## NiGe (F-43m)
GGA-PBE results
ρ: 5.761 g cm⁻³
average nearest-neighbor distance: 2.308 Å
unit-cell edge length a: 5.330 Å
shortest interatomic distance involving Ni: 2.308 Å